Crystal; Space group; Method; Remark; Result
Rb2LiLaCl6; Fm-3m, no. 225; r2SCAN+rVV10; -; average volume per atom 29 Å³ per atom
Pr4B4O11F2; C2/c, no. 15; r2SCAN meta-GGA; 4f levels left out; "ΔE_hull 1 meV per atom; crystallographic density Dx 5.84 g/cm³"